At the GGA-PBE level, a neutral vacancy on the In sublattice in ordered Al0.75In0.25 (I4/mmm) (36-atom cell, In-rich) shows a formation energy E_f of 0.26 eV.

At the GGA-PBE level, the (111) facet of Mo (4.5 Å film) (remark: doubtful: it includes the strain energy of another functional's geometry) shows a surface energy σ of 3.01 J/m². Measurements on Mo (bcc, Im-3m) find a mean surface energy of 2.2 J/m².

According to GGA-PBE, a neutral vacancy on the N sublattice (next to 3 Ge and 1 Sn) in Ge2 N4 Sn1 (Imma) (28-atom cell, from the pure elements) has a formation energy E_f of 1.28 eV.

At the r²SCAN level, the (001) surface of TaMoO4 (P21/c) (7.4 Å film) shows a density of states within about 0.2 eV of the Fermi energy of 0.299 states/eV per atom.

At the DFT-LDA level, CdZnSeTe (R3m) shows a mean atomic volume of 27.0 Å³/atom.

At the PET-OMat-S (machine-learned potential) level, a neutral Al-on-Nb antisite in Al6 Nb1 W1 (Cmmm) (32-atom cell, from the pure elements) shows a formation energy E_f of 2.54 eV.

According to r²SCAN, the (110) facet of In1 Sb1 (18.2 Å film) has a surface energy σ of 0.44 J/m².

According to GGA-PBEsol, the (11-20) facet of Ag1 O3 Ta1 (R-3c) (10.9 Å film) has an electron affinity of 3.80 eV.

At the optB88-vdW level, Pb substituting for In in InAl3Ga2N6 (Cm) (1 in 4) (remark: doubtful: the moment doesn't fit the electron count, so bands are partly filled on this k-mesh) shows a cell spin magnetic moment of 0.889 Bohr magnetons and a highest spin moment of any atom of 0.152 Bohr magnetons.

According to vdW-DF-cx, a neutral Ti self-interstitial in 1T-TiS2 (under +1.5% of biaxial strain in the (0001) plane, 27-atom cell) (remark: doubtful) has a density of states within about 0.4 eV of the Fermi energy of 0.452 states/eV per atom.

At the GGA-PBE level, In2AsP (P-4m2) shows a lattice parameter a of 4.292 angstrom and a lattice parameter c of 6.083 angstrom.

According to PET-OMat-S+D3(BJ) (machine-learned potential), Ga8Te2SeS5 (P3m1) has a mean atomic volume of 23.8 Å³/atom.